Mg2ZrRh4Sn in P4/mmm / DFT-r2SCAN / mean atoms-in-molecules (AIM) basin volume for Mg 5.2 Å^3 / mean atoms-in-molecules (AIM) basin volume for Zr 12.8 Å^3 / mean atoms-in-molecules (AIM) basin volume for Rh 21.6 Å^3 / mean atoms-in-molecules (AIM) basin volume for Sn 16.9 Å^3
Zn4NbSc5 in P4/mmm, no. 123 / DFT-r2SCAN / mean atoms-in-molecules (AIM) basin volume for Sc 12.3 Å^3 / mean atoms-in-molecules (AIM) basin volume for Nb 30.4 Å^3 / mean atoms-in-molecules (AIM) basin volume for Zn 24.3 Å^3
PdTeS in P3m1, no. 156 / r2SCAN+rVV10 / mean atoms-in-molecules (AIM) basin volume for Pd 16.5 Å^3 / mean atoms-in-molecules (AIM) basin volume for Te 24.4 Å^3 / mean atoms-in-molecules (AIM) basin volume for S 20.3 Å^3
SnCo5Sc12 in Immm, no. 71 / DFT-r2SCAN / mean atoms-in-molecules (AIM) basin volume for Sc 14.0 Å^3 / mean atoms-in-molecules (AIM) basin volume for Co 26.0 Å^3 / mean atoms-in-molecules (AIM) basin volume for Sn 41.6 Å^3
Pt3Ca5 in I4/mcm, no. 140 / DFT-r2SCAN / mean atoms-in-molecules (AIM) basin volume for Ca 14.8 Å^3 / mean atoms-in-molecules (AIM) basin volume for Pt 39.9 Å^3
Sc5AsSe4 in Immm, no. 71 / DFT-r2SCAN / mean atoms-in-molecules (AIM) basin volume for Sc 11.4 Å^3 / mean atoms-in-molecules (AIM) basin volume for As 30.0 Å^3 / mean atoms-in-molecules (AIM) basin volume for Se 29.2 Å^3
Ga4Cu3 in C2/m, no. 12 / DFT-r2SCAN / mean atoms-in-molecules (AIM) basin volume for Cu 13.5 Å^3 / mean atoms-in-molecules (AIM) basin volume for Ga 16.1 Å^3
C6H7NO3 in P21/m / r2SCAN+rVV10 / mean atoms-in-molecules (AIM) basin volume for C 8.6 Å^3 / mean atoms-in-molecules (AIM) basin volume for H 6.0 Å^3 / mean atoms-in-molecules (AIM) basin volume for O 14.1 Å^3 / mean atoms-in-molecules (AIM) basin volume for N 15.0 Å^3
Ca5Au4 in P21/c / DFT-r2SCAN / mean atoms-in-molecules (AIM) basin volume for Ca 15.1 Å^3 / mean atoms-in-molecules (AIM) basin volume for Au 40.0 Å^3
NbMn3O8 in Cc, no. 9 / r2SCAN+U / mean atoms-in-molecules (AIM) basin volume for Mn 7.1 Å^3 / mean atoms-in-molecules (AIM) basin volume for Nb 9.2 Å^3 / mean atoms-in-molecules (AIM) basin volume for O 12.9 Å^3
Zn2Zr3Y2 in R3m, no. 160 / DFT-r2SCAN / mean atoms-in-molecules (AIM) basin volume for Y 17.8 Å^3 / mean atoms-in-molecules (AIM) basin volume for Zr 24.4 Å^3 / mean atoms-in-molecules (AIM) basin volume for Zn 25.6 Å^3
C14H11N3O4 in P21, no. 4 / r2SCAN+rVV10 / mean atoms-in-molecules (AIM) basin volume for C 9.9 Å^3 / mean atoms-in-molecules (AIM) basin volume for H 5.4 Å^3 / mean atoms-in-molecules (AIM) basin volume for O 17.1 Å^3 / mean atoms-in-molecules (AIM) basin volume for N 11.7 Å^3